First-principles data

Task: estimate the r2SCAN+rVV10 result for Mg4HfSnO8 (C2/m).
Answer: volume 12 Å³/atom